Calculated properties

| formula | system | method | remark | solution energy E_sol at the lowest-energy site (gas-phase reference, negative = bound, median over 5 simulation cells) [eV] |
|---|---|---|---|---|
| amorphous LaAlO3 | one H2O molecule | PBE0-D3(BJ) on r2SCAN+rVV10 geometries | not checked against measurements; a learned potential made the glass; for the intact gas, which may also react with the glass; in some cells a lower site may be missing, or a structure isn't fully relaxed | -1.09 |